(2×1) Ge(100) with H on every dimer atom, one each, after 4.7 nm⁻² of the H is displaced by F, 1.28 nm^2 surface supercell
functional: HSE06//r2SCAN+rVV10
remark: r2SCAN+rVV10 missed its lab check on level shifts
vacuum level shift relative to the unmodified surface, referenced to the electrostatic potential deep in the slab: 1.90 eV

initially bare α-quartz SiO2(0001), closed by siloxane bridges, after replacing 7.0 O per nm² by 2 Cl each, 1.44 nm² cell
functional: rev-vdW-DF2//r2SCAN+rVV10
remark: a rebuilt layer, which a real surface needn't reach
vacuum level shift relative to the unmodified surface, referenced to the electrostatic potential deep in the slab: 0.06 eV

TiO2-terminated tetragonal SrTiO3(001), initially bare, with 7.4 O per nm² each replaced by 2 Cl, 1.21 nm^2 surface supercell
functional: r2SCAN+rVV10
remark: a rebuilt layer, which a real surface needn't reach
vacuum level shift relative to the unmodified surface, referenced to the electrostatic potential deep in the slab: 1.19 eV